Rb2CdSnBr6 (R3) by r2SCAN meta-GGA => average electron effective mass 0.33 m₀
GeSn2SiO8 (Cmm2) by r2SCAN meta-GGA => average electron effective mass 0.26 m₀
Pb2Zn3S3Se2 (R3m) by HISS+SOC => average electron effective mass 0.93 m₀
Mg2BeO3 (Cc) by r2SCAN meta-GGA => average electron effective mass 0.40 m₀
Al4Se3S3 (Cm) by HSE06+D3(BJ) (remark: doubtful) => average electron effective mass 0.39 m₀
Ag3In2GaO6 (C2/m) by r2SCAN+D4 => average electron effective mass 0.32 m₀
Na3HF2 (P-3m1) by HSE06 hybrid DFT => average electron effective mass 0.55 m₀
InGa2TeSe2 (P3m1) by HSE06+D3(BJ) => average electron effective mass 0.13 m₀
LiFeSn2O6 (R3) by GGA-PBEsol (remark: not the ground state; doubtful) => average electron effective mass 3.65 m₀
CsRbLi2S2 (P4mm) by HSE06 hybrid DFT => average electron effective mass 0.35 m₀
CsKIn2O2 (Cm) by HSE06 hybrid DFT => average electron effective mass 0.51 m₀
Mg6SSe5 (C2/m) by DFT-LDA (remark: doubtful) => average electron effective mass 0.28 m₀